Computed values

plumboselite (Pb3SeO5) (space group Cmc21), 2D form, N = 2 layers
functional: LDA
IP: 5.59 eV